Calculated properties

Formula & Space group & Case & Functional & Remark & Result \\
\hline
β-ZrF$_4$ (-111) facet & - & reaction Zr* + 4 F* + 4 CH4(g) → Zr vacancy + Zr(CH3)4(g) + 4 HF(g) at a top Zr atom (originally bonded to 6 F), A = 1.80 nm² per surface cell & HSE06-D3(BJ)//r2SCAN+rVV10 & r2SCAN+rVV10 missed its lab check on which materials etch & overall reaction energy per atom removed 11.94 eV \\
Ru$_3$Sn$_7$ & Im-3m & r²SCAN geometry & PBEsol + Boltzmann transport with a constant mean free path & the same calculation in r2SCAN missed its lab check & apparent carrier density from the size of the mean Hall coefficient at 295 K 0.532 ×10²² cm⁻³; Hall mobility at 295 K per nm of mean free path 4.62 cm²/(V s) \\
Rh & Fm-3m & Ar migration by the interstitial mechanism, under 1 bar of Ar, as if the solution stayed dilute and no compound formed & PBEsol + harmonic transition-state theory on rescaled r2SCAN geometries and vibrations & not checked against measurements; the small cell strains the interstitial, raising its energy; the small cell strains the saddle, raising its energy & log10 of the permeability in atoms/(m s) (100 °C) -163.2; log10 of the permeability in atoms/(m s) (400 °C) -83.6; log10 of the permeability in atoms/(m s) (800 °C) -46.7 \\
Ni(tmeda)Cl adsorbed on Ni(111) & - & tmeda: tetramethylethylenediamine & RPBE//rev-vdW-DF2 & the same calculation in rev-vdW-DF2 missed its lab check; some starts fell apart, so it may be short-lived & formation energy (against Ni(s), CH4(g), NH3(g), HCl(g) and H2(g)) 6.53 eV \\
InGaZnO$_4$ (amorphous, low density, 5.53 g/cm³) & - & Ga atom (with a share of the trapped electrons; neighbours O at 1.84, 1.92 and 1.92 Å; nearest metal Zn at 2.51 Å; 1.67 Å from the defect) at an O vacancy (charge 0; the missing O was bonded to 1 In, 2 Ga and 1 Zn; nearest metals Ga at 1.7 Å, Zn at 1.8 Å, In at 2.4 Å, Ga at 2.5 Å and Ga at 3.4 Å) & r2SCAN & a learned potential made the glass & gain of s electrons in the atom's sphere (relative to the same atom without the defect) 0.09 \\
bare NiAl(110) & - & Cl atom (bonded to Al) of intact adsorbed AlCl3, coverage 1.08 per nm² & r2SCAN ΔSCF on r2SCAN+rVV10 geometries & not checked against measurements & core-level Cl 2p3/2 binding-energy shift (relative to Cl bonded to Al in gaseous AlCl3, after adding the adsorbate-free surface's work function) -3.09 eV; initial-state part of the Cl 2p3/2 shift (relative to Cl bonded to Al in gaseous AlCl3, after adding the adsorbate-free surface's work function) -1.07 eV; final-state (screening) part of the Cl 2p3/2 shift (relative to Cl bonded to Al in gaseous AlCl3, after adding the adsorbate-free surface's work function) -2.02 eV \\
TiSi2 & Fddd & Au migration by the vacancy mechanism, on Si's site, paired with a vacancy of Si, axes a < b < c, rich limits set by the pure elements or spontaneous vacancies, ignoring other compounds & optB86b-vdW on r2SCAN geometries & the same calculation in r2SCAN missed its lab check; diffusion in real samples may be far faster & activation energy of diffusion with equilibrium vacancies (Ti-rich) 2.06 eV; activation energy of diffusion with equilibrium vacancies (Si-rich) 2.89 eV \\
β-silicon nitride & - & C$_\text{Si}$–Ti$_\text{Si}$, charge -2, C1 symmetry, local vibrational mode: the 2nd highest of 2 found about its light atoms, in a phonon gap & HSE06 at r2SCAN's lattice & its lab check passed, but had no case like this; the ground state's spin is unsure; the defect has a further local mode, which wasn't calculated; further local modes may be missing; may lie within the host's longitudinal optical band & harmonic wavenumber 774 cm-1 \\
the aqueous reaction H3PO4 + Zr(OH)3(OZrF3) → ZrF3(OP(O)(OH)2) + Zr(OH)4 & - & undissociated molecules at 1 mol/L in pure water, no explicit solvent & DLPNO-CCSD(T)/CBS//B3LYP-D4 plus ωB97M-V/SMD solvation & checked against only a few measurements & Gibbs energy of reaction at 25 °C 5.1 kJ/mol \\
bare Ru(0001) & - & reaction C2H5O* → C2H4O + H* at a full inhibitor layer of ethanol (bound by EtOH → C2H5O* + ½ H2; 5.7 per nm²), 1.57 nm² cell & transition-state theory on rev-vdW-DF2//r2SCAN+rVV10 & r2SCAN+rVV10 missed its lab check on layers' densities and losses & Arrhenius activation energy of the forward reaction (250 °C) 0.45 eV; log10 of the rate constant of the forward reaction in s⁻¹ (250 °C) 8.7; log10 of the reverse rate constant in s⁻¹ (250 °C) 7.6; Arrhenius activation energy of desorption of the gaseous product (250 °C) 1.06 eV; log10 of the rate constant of desorption of the gaseous product in s⁻¹ (250 °C) 8.1 \\
single chlorine atom on an unsupported h-BN monolayer missing one boron atom & - & - & rev-vdW-DF2 on r2SCAN+rVV10 geometries & r2SCAN+rVV10 missed the one such barrier measured; partly strain, at r2SCAN+rVV10's lattice constant & barrier to pass through the sheet from where it lands 1.83 eV; energy relative to the free atom (at the transition state for passing through) -0.78 eV; energy relative to ½ Cl2 (at the transition state for passing through) 0.64 eV; energy relative to an adatom on the pristine sheet (at the transition state for passing through) -0.04 eV \\
Cl atom elimination from SbHCl$_2$ upon gas-phase electron capture to leave the SbHCl⁻ anion & - & - & B2GP-PLYP-D3(BJ)//ωB97X-D3(BJ) & not checked against measurements & thermochemical threshold energy at 0 K 1.67 eV \\